Calculated properties

With DFT-r2SCAN, we obtain for Gd2Si2O7 in P-1 (remark: the magnetic order is undecided) a largest atomic magnetic moment of 6.88 μ_B, a saturation magnetisation μ_0M_s of 0.00 T and a min(E_non-FM) − EFM of -1 meV per magnetic atom. Calculations on AuAlTe2 in I-42d (temperature: 600, bands: hse06, carriers: holes, doping: 19) with r2SCAN's bands fitted to HSE06's (with spin-orbit coupling) yield a HSE06+SOC band gap of the bands used of 1.00 eV. Calculations on the (010) surface of Na3YSi6O15 in C2/m with DFT-r2SCAN yield a surface energy of 1.75 J m⁻². Calculations on Li5Si2B12 in C2 with DFT-r2SCAN yield a net magnetization of 0.00 μB/atom. Calculations on the (0001) surface plane of rhombohedral ZnPt3O7 in R-3 with DFT-r2SCAN yield an ionization energy of 6.72 eV. With DFT-r2SCAN, we obtain for LiNbO3 in Pna21 a net magnetization of 0.00 μB/atom. Calculations on orthorhombic Ba2Si5N8 in Pmn21 with DFT-r2SCAN yield a mean atomic volume of 12.6 Å³ per atom. With DFT-PBEsol, we obtain for tetragonal SiB4As3 in I-42m a room-temperature resistivity of 12.5 μΩ-cm.